Simulation summary

At the PET-MAD-S 1.6 (machine-learned potential) level, Ti3Cu (space group No. 223) (remark: without LO-TO splitting) shows a highest-frequency Γ mode without LO–TO splitting of 278 1/cm. At the rVV10 level, Zr3InN (space group No. 221) shows an E_form of -0.85 eV/atom. At the DFT-PBEsol level, Be2CdZn2Te5 (space group No. 119) shows a θD from elastic constants of 236.4 K. According to DFT-PBEsol, ordered Cu2ZnSiSe2.5S1.5 (space group No. 1) (remark: doubtful) has a low-frequency dielectric constant of 10.8.